Computed values

(2×1)-reconstructed Si(100) carrying one H on every dimer atom, etch step H(g) → H (on the site's own Si), with the surface's Ge-Si (the named bond) parted (the first reaction of H• near the Si-Ge back bond of (*Ge)(*Si)(*SiH)SiH; Ge in place of one of the site's Si neighbours), 1.18 nm² slab cell by r2SCAN+rVV10 → zero-point correction to the reaction energy (from the separated reactants to the product) 0.20 eV